Simulation summary

At the r2SCAN+rVV10 level, the (100) surface of MgCuAs (space group Pnma) (remark: may be polar) shows a surface energy of 1.0 J/m². At the r2SCAN+rVV10 level, the (10-1) surface of Y6GaSe5 (space group C2/m) shows a surface energy of 0.8 J/m². According to r2SCAN+rVV10, the SnBeAsP (010) surface (space group Cc) has a surface energy of 1.0 J/m². At the r2SCAN+rVV10 level, the (001) surface of BaSb2 (space group P21/m) shows a surface energy of 0.6 J/m². According to r2SCAN, the AgCs (0001) surface (space group R-3m) has a surface energy of 0.1 J/m². According to r2SCAN+rVV10, the (110) surface of Zn2GaBi5 (space group Cm) has a surface energy of 0.5 J/m². At the r2SCAN+rVV10 level, the Ag2SrSiS4 (101) surface (space group I-42m) shows a surface energy of 0.6 J/m². According to r2SCAN, the Ir3MoTi4 (101) surface (space group I4/mmm) has a surface energy of 2.6 J/m². According to r2SCAN+rVV10, the (13-1) surface of Na6LiBa2 (space group C2/m) has a surface energy of 0.3 J/m². According to r2SCAN, the In3AsS2 (013) surface (space group Immm) (alt. termination) has a surface energy of 0.4 J/m². At the r2SCAN level, the Ti2Zr (21-31) surface (space group P6/mmm) shows a surface energy of 2.0 J/m². According to r2SCAN, the Bi3Ba4 (100) surface (space group I-43d) has a surface energy of 0.4 J/m². At the r2SCAN level, the (104) surface of CeFe2Si2 (space group I4/mmm) shows a surface energy of 1.6 J/m². According to r2SCAN, the Ni2Y3Ge3 (010) surface (space group Cmcm) (without spin polarization) has a surface energy of 1.0 J/m². According to r2SCAN, the ilmenite nickel titanate (01-15) surface has a surface energy of 1.2 J/m². At the r2SCAN+rVV10 level, the EuLa2O3 (10-13) surface (space group P-3m1) shows a surface energy of 1.1 J/m².